a-SiO2 with 4.1 surface OH sites per nm², band of the Si-O stretch of OH bonded to Si (mixed with the bend of OH bonded to Si; motion of the slab's own bonds; the higher in wavenumber of 2 such; one mode per cell) at the reacting site after the step O-H* + O-SiMe2(NMe2)* → (O)2SiMe2* + HNMe2 (earlier: SiMe2(NMe2)2 binds at O-H and loses NMe2 as HNMe2), 1.5 nm² supercell by rev-vdW-DF2 (remark: one small patch, and a learned potential made the glass; the product may have lower forms) -> average interatomic distance in the bonds that stretch 1.613 Å
bare silicon (001) surface with a 2×1 reconstruction, band of the Si-H stretch of SiH bonded to Ge and two Si (one mode per cell) at the reacting site after the step Ge2H6(g) → Ge2H5* + H* (at the two atoms of one dimer (bare Si and bare Ge)), 2.4 nm² supercell by r2SCAN+rVV10 (remark: the product may have lower forms) -> average interatomic distance in the bonds that stretch 1.493 Å, Cartesian harmonic force constant k coupling the two atoms along their bond 16.1 eV/Å²
TiN(111) capped by a complete O layer occupying the sites the next N layer would take, one O in three bearing H, band of the antisymmetric Ti-O stretch of OH bonded to three Ti (8 modes per cell), 0.9 nm² supercell by r2SCAN+rVV10 (remark: an idealized termination) -> average interatomic distance in the bonds that stretch 2.130 Å, Cartesian harmonic force constant k coupling the two atoms along their bond 3.4 eV/Å²
hydroxyl-terminated α-Al2O3(0001) (15.3 μ-OH/nm²), band of the symmetric Ru-C stretch of C bonded to O and Ru (mixed with the symmetric Ru-C stretch of C bonded to three C and Ru; skeletal bend at C bonded to three C and Ru; one mode per cell) at the reacting site after the step Ru(dmbd)(CO)3 → Ru(dmbd)(CO)2* + CO (dmbd = 2,3-dimethylbutadiene), 1.4 nm² supercell by PBEsol (remark: the product may have lower forms) -> average interatomic distance in the bonds that stretch 1.869 Å
β-Si3N4(0001) with 6.0 NH2 and 6.0 NH per nm², band of the antisymmetric N-H stretch of weakly hydrogen-bonded NH2 bonded to Hf and Si (the higher in wavenumber of 2 such; one mode per cell) at the reacting site after the step N-HfCl2(NH2)* + NH3 → N-HfCl(NH2)2* + HCl (earlier: HfCl4 binds at N-H and loses Cl as HCl, then NH3 replaces the grafted group's Cl with NH2, releasing HCl), 1.5 nm² cell by PBEsol (remark: the product may have lower forms) -> average interatomic distance in the bonds that stretch 1.022 Å
clean Si0.25Ge0.75(001)-2×1, band of the Si-Si stretch of SiH3 bonded to Si (mixed with the motion of the slab's own bonds; one mode per cell) at the reacting site after the step Si2H6(g) → Si2H5* + H* (at the two atoms of one dimer (bare Si and bare Si)), 2.5 nm² cell by PBEsol (remark: the product may have lower forms) -> average interatomic distance in the bonds that stretch 2.357 Å
a-InGaZnO4 with 6.9 surface OH sites per nm², band of the Si-H stretch of SiH3 bonded to O (the highest in wavenumber of 3 such; one mode per cell) at the reacting site before the step O-H* + O-SiH3* → (O)2SiH2* + H2 (earlier: SiH3(NiPr2) binds at O-H and loses NiPr2 as HNiPr2), 1.2 nm² supercell by PBEsol (remark: one small patch, and a learned potential made the glass) -> average interatomic distance in the bonds that stretch 1.496 Å
bare W(110) surface, band of the C-H stretch of CH3 bonded to N (the lower in wavenumber of 2 such; 2 modes per cell) at the reacting site after the step SiMe3(NMe2) → SiMe3* + NMe2*, 1.1 nm² supercell by PBEsol (remark: the product may have lower forms) -> average interatomic distance in the bonds that stretch 1.119 Å
aminated monoclinic HfO2(001), with 3.8 bridging NH2 and 3.8 bridging OH per nm², band of the O-H stretch of hydrogen-bonded OH bonded to two Hf (the lower in wavenumber of 2 such; one mode per cell) at the reacting site after the step N-H* + MoO2Cl2 → N-MoO2Cl* + HCl, 1.1 nm² cell by r2SCAN+rVV10 (remark: the product may have lower forms) -> average interatomic distance in the bonds that stretch 1.010 Å, Cartesian harmonic force constant k coupling the two atoms along their bond 28.6 eV/Å², H···O hydrogen bond distance 1.61 Å
bare Cu(100), band of the Mo-O stretch of O bonded to Cu and Mo (one mode per cell) at the reacting site after the step MoO2Cl2 → MoO2Cl* + Cl*, 1.0 nm² cell by PBEsol (remark: the product may have lower forms) -> average interatomic distance in the bonds that stretch 1.740 Å
AlN(10-10), with one OH on each top Al and one H on each top N, band of the Al-O stretch of O bonded to Al and Hf (mixed with the Hf-O stretch of O bonded to Al and Hf; one mode per cell) at the reacting site after the step O-H* + Hf(NMe2)4 → O-Hf(NMe2)3* + HNMe2, 0.9 nm² cell by rev-vdW-DF2 (remark: the product may have lower forms) -> average interatomic distance in the bonds that stretch 1.726 Å
bare Ru(0001) surface, band of the Ru-O stretch of O bonded to Mo and Ru (mixed with the Mo-Cl stretch of Cl bonded to Mo; one mode per cell) at the reacting site after the step MoO2Cl2 → MoOCl2* + O*, 1.0 nm² supercell by PBEsol (remark: the product may have lower forms) -> average interatomic distance in the bonds that stretch 2.075 Å